## Si diffusion step under +3.0% strain at the rough interface of SiO₂ on (001)-oriented silicon (O-Si⁴⁺-O route around site 8, Si-O-Si bridges at 128° and 133°)
r2SCAN (VASP, on a learned potential's structure) results
defect formation energy E_form, taking the atom in crystalline silicon as the reference: 2.32 eV